Calculated properties

| crystal | theory | remark | reaction enthalpy at 298 K [eV] |
|---|---|---|---|
| overall reaction MoCl₄(g) + 4 Al(CH₃)₃(g) → Mo(s) + 4 Al(CH₃)₂Cl(g) + 2 C₂H₆(g) | ωB97M-V with measured sublimation enthalpies | this method missed its lab check | -6.37 |
| reaction 1/2 [RuF5]2(g) + 5/3 SiH3CH3(g) → Ru(s) + 5/3 SiF3CH3(g) + 5/2 H2(g) | ωB97M-V with measured sublimation enthalpies | this method missed its lab check | -11.98 |